Calculated properties

transition-state theory on RPBE//r2SCAN+rVV10 gives the etch step (*O)3Si(OCH3) + H2O(g) → (*O)2Si(OCH3)(OH) + *OH (H2O breaking the Si-O back bond) on α-cristobalite SiO₂(101) with 4.9 OCH₃ per 100 Å² (simulation box with 1.63 nm² in-plane area) (remark: r2SCAN+rVV10 missed its lab check on barriers) a log10 of the elementary-step rate per free surface site in s⁻¹ from the gas at p = 1 Torr and T = 25 °C of -27.4, a log10 of the elementary-step rate per free surface site in s⁻¹ from the gas at p = 1 Torr and T = 250 °C of -14.9 and a log10 of the elementary-step rate per free surface site in s⁻¹ from the gas at p = 1 Torr and T = 600 °C of -8.1.

r2SCAN with semicore states gives an In atom (bonded to 5 O at 2.06 to 2.15 Å) in amorphous In-Zn oxide (In:Zn = 5:1) (defect-free, quenched sample 3) (remark: such values missed their lab check, which had only other elements; a learned potential made the glass) a C_Q (e²qQ/h) of ¹¹⁵In of 251 MHz.

HSE06 predicts that an added P atom (bonded to 1 O at 1.65 Å and 2 Si at 2.33 Å; 0.3 Å into the Si from the Si/SiO2 interface at the channel's lower face) at a Si dangling bond (backed by two Si and one O) with P in place of the Si (charge 0; 0.3 Å into the Si from the Si/SiO2 interface at the channel's lower face) in a stack of HfO₂/SiO₂ (La-doped) on Si(001) (remark: one small model of the interface) has a ground-state intrinsic atomic orbital charge q_IAO of P of 0.36 e.

r2SCAN gives vacancy-mediated Au diffusion in WC (space group P-6m2, No. 187) (substitutional on the C site, paired with a C vacancy, chemical potentials limited by the elemental phases or spontaneous vacancy formation, competing compounds neglected) (remark: this method missed its lab check; an upper bound; diffusion in real samples may be far faster) an activation energy of diffusion with equilibrium vacancies, W-rich of 5.47 eV and an activation energy of diffusion with equilibrium vacancies, C-rich of 5.94 eV.

binary-encounter-Bethe (BEB) theory on G0W0 levels//ωB97X-D3(BJ) predicts that gaseous SbMe2(NHMe) (name: dimethyl(methylamido)antimony) (remark: not checked against measurements) has a total ionization cross section at an incident electron energy of 70 eV of 17.4 Å², a total ionization cross section at an incident electron energy of 100 eV of 16.5 Å², a total ionization cross section at an incident electron energy of 200 eV of 12.7 Å², a total ionization cross section at an incident electron energy of 500 eV of 7.25 Å² and a total ionization cross section at an incident electron energy of 1000 eV of 4.35 Å².

RPBE//rev-vdW-DF2 gives the reaction N2O* → N2* + O* on Ru(0001) precovered with 2.9 PF3 per nm² (1.02 nm² cell) (remark: not checked against measurements) an energy change of the surface reaction, each species adsorbed on its own of -3.20 eV.

ωB97M-V/SMD//B3LYP-D4 predicts that Sn-N cleavage by aqueous HF₂⁻ etchant on surface-oxidized Sn nitride (surface cluster model SnF₃-NHSn(OH)₃) (with 3 extra explicit water molecules and 1 M etchant, route where the new group first attaches to the metal) (remark: this method missed its lab check; includes the metal's uptake of water; the metal may hold too few waters; forms with a further bridge, which can be much lower, were left out) has a ΔEel(separated reactants → reactant complex) of -249.2 kJ/mol, an electronic energy of TS1 (Sn–F bond formation and H transfer) relative to the separated reactants of -215.5 kJ/mol, a relative electronic energy of IM1 with the bond uncleaved and a new non-water group on the metal center (separated reactants as zero) of -300.9 kJ/mol, an electronic energy of the second transition state relative to the separated reactants (Sn-F forms, Sn-O breaks and H transfer) of -245.6 kJ/mol, a relative electronic energy of intermediate 2 with the bond uncleaved and a new ligand other than water at the metal center (separated reactants = 0) of -328.3 kJ/mol and an electronic energy of the third transition state relative to the separated reactants (Sn-O forms, Sn-N breaks and H transfer) of -215.1 kJ/mol.

transition-state theory on RPBE//r2SCAN+rVV10 gives the reaction N-SiH2Me* + NH3 → N-SiHMe(NH2)* + H2 (co-reactant's ligand exchange; following N-H* + SiH3Me → N-SiH2Me* + H2; the grafted Si is bonded to one NH of the surface) on β-Si₃N₄(0001) (NH₂: 6.0/nm², NH: 6.0/nm²) (simulation box cross-sectional area: 1.50 nm2) (remark: r2SCAN+rVV10 missed its lab check on barriers) a common logarithm of the reaction rate in s⁻¹ per open site under 1 Torr of reactant gas at 100 °C of -22.5, a common logarithm of the reaction rate in s⁻¹ per open site under 1 Torr of reactant gas at 200 °C of -17.5, a common logarithm of the reaction rate in s⁻¹ per open site under 1 Torr of reactant gas at 300 °C of -14.2 and a common logarithm of the reaction rate in s⁻¹ per open site under 1 Torr of reactant gas at 400 °C of -11.8.

r2SCAN+rVV10 + transition-state theory with a kT/h prefactor gives an O vacancy near the interface of amorphous Al2O3 on ZnO(11-20) (5.3 Å into the amorphous Al2O3 from interface 1, total charge 0, reaction: the O vacancy + H2 → 2 H on its cations) (remark: one path at one site in one model; not checked against measurements) a log10 of the forward rate constant (s⁻¹) from the ZPE-corrected barrier at 125 °C of 5.6, a log10 of the forward rate constant (s⁻¹) from the ZPE-corrected barrier at 400 °C of 8.8, a zero-point-corrected log10 of the reverse reaction rate in s⁻¹ at 125 °C of -8.9 and a zero-point-corrected log10 of the reverse reaction rate in s⁻¹ at 400 °C of 0.3.

r2SCAN+rVV10 gives the tetragonal (P42/nmc) phase of Hf₀.₅Zr₀.₅O₂ doped with K on 6.25% of cation sites, with 4.69% of the O sites vacant for charge compensation (no applied stress, one SQS realization with cell contents Hf₁₅Zr₁₅K₂O₆₁) (remark: the tetragonal cell is distorted, and is tetragonal only on average) an average effective coordination number of K of 6.9, a mean bond length of potassium atoms of 2.568 angstrom, an average effective coordination number of Hf of 6.5, a mean bond length of hafnium atoms of 2.126 angstrom, an average effective coordination number of Zr of 6.6 and a mean bond length of zirconium atoms of 2.146 angstrom.

HSE06 on r2SCAN geometries gives a Zn atom (bonded to 4 O; 3.02 Å from the defect) at an O vacancy (charge +2; the missing O was bonded to 1 In and 3 Zn; nearest metals Zn at 2.5 Å, In at 2.8 Å, Zn at 2.9 Å, Zn at 3.0 Å and Zn at 3.1 Å) in amorphous ternary oxide containing indium and zinc in a mole ratio of 1 to 2 (remark: such values missed their lab check; a learned potential made the glass) a ⁶⁷Zn quadrupolar coupling constant C_Q of -24.9 MHz.

r2SCAN+rVV10 predicts that the band of the antisymmetric stretch of H bonded to Mo and Si (mixed with the symmetric stretch of H bonded to Mo and Si; 2 modes per cell) at the reacting site before the step SiH3* → SiH2* + H* (earlier: SiH4 dissociates at its bond to H) on bare molybdenum (110) substrate (computational cell 1.1 nm² in area) (remark: such values missed their lab check in r2SCAN+rVV10) has an ω_harm (intensity-weighted mean) of 1042 cm-1 and a harmonic vibrational frequency upon H-to-D isotopic substitution of 748 cm-1.